Calculations on a Ga atom (bonded to 4 O at 1.83 to 1.91 Å) in non-crystalline Ga-Zn oxide of metal composition Ga:Zn = 1:5 (quenched sample no. 4, free of defects) with HSE06 on r²SCAN geometries (remark: such values missed their lab check; a learned potential made the glass) yield a C_Q(⁷¹Ga) of 16.9 MHz.
Calculations on a Ga atom (bonded to 5 O; 2.93 Å from the defect) at an O vacancy holding one H (charge -1; as H on metal; the missing O was bonded to 3 Ga; nearest metals Ga at 1.9 Å, Ga at 2.2 Å, Ga at 2.5 Å, Ga at 2.5 Å and Ga at 2.9 Å) in non-crystalline In-Ga oxide of metal composition In:Ga = 1:2 with LAK on r²SCAN geometries (remark: such values missed their lab check; a learned potential made the glass; metals trap two of the electrons, and in HSE06 such forms are almost never as stable as charge +1; includes a lasting rearrangement of the glass) yield a C_Q(⁷¹Ga) of 12.1 MHz.
Calculations on a Ga atom (bonded to 4 O and 1 H; to 4 O without the defect; 1.75 Å from the defect) at an O vacancy with one H 3.6 Å away (charge -1; as H on metal; the missing O was bonded to 2 Ga and 1 Zn; the metals nearest to the vacant site are Ga at 1.5 Å, Ga at 1.6 Å, Zn at 2.1 Å, Ga at 3.2 Å and Ga at 3.2 Å) in non-crystalline Ga-Zn oxide of metal composition Ga:Zn = 2:1 with HSE06 on r²SCAN geometries (remark: such values missed their lab check; a learned potential made the glass; metals trap two of the electrons; includes a lasting rearrangement of the glass) yield a C_Q(⁷¹Ga) of -19.6 MHz.
With LAK on r²SCAN geometries, we obtain for a Ga atom (bonded to 5 O; to 4 O without the defect; 2.29 Å from the defect) (the higher in coupling of 2 such) at interstitial H (charge -1; as a hydroxyl; nearest metals Ga at 2.3 Å, Ga at 2.3 Å, Zn at 3.0 Å, Ga at 3.0 Å and Ga at 3.1 Å) in non-crystalline Ga-Zn oxide of metal composition Ga:Zn = 5:1 (remark: such values missed their lab check; a learned potential made the glass; the structure isn't a minimum in HSE06; metals trap two of the electrons) a C_Q(⁷¹Ga) of 19.1 MHz.
With r2SCAN, we obtain for a Ga atom (bonded to 4 O at 1.82 to 1.90 Å) in non-crystalline Ga<sub>2</sub>O<sub>3</sub> (quenched sample no. 5, free of defects) (remark: such values missed their lab check; a learned potential made the glass) a C_Q(⁷¹Ga) of 10.9 MHz and an electric field gradient asymmetry parameter of 0.74.
Calculations on a Ga atom (bonded to 5 O at 1.84 to 2.16 Å) in non-crystalline In-Ga oxide of metal composition In:Ga = 2:1 (quenched sample no. 6, free of defects) with HSE06 on r²SCAN geometries (remark: such values missed their lab check; a learned potential made the glass) yield a C_Q(⁷¹Ga) of 17.7 MHz.
With r2SCAN, we obtain for a Ga atom (bonded to 4 O at 1.83 to 1.90 Å) in amorphous In-Ga oxide (In:Ga = 1:5) (defect-free, quenched sample 6) (remark: such values missed their lab check; a learned potential made the glass) a C_Q(⁷¹Ga) of 14.9 MHz and an electric field gradient asymmetry parameter of 0.85.
With r2SCAN, we obtain for a Ga atom (bonded to 5 O; 3.29 Å from the defect) at an O vacancy holding two H (charge 0; as two H on metals; the missing O was bonded to 3 In and 1 Ga; nearest metals In at 2.1 Å, Ga at 2.2 Å, In at 2.4 Å, In at 2.4 Å and Ga at 3.7 Å) in amorphous mixed oxide of indium, gallium and zinc in the atomic proportions 3:2:1 (remark: such values missed their lab check; a learned potential made the glass) a C_Q(⁷¹Ga) of -29.5 MHz and an electric field gradient asymmetry parameter of 0.47.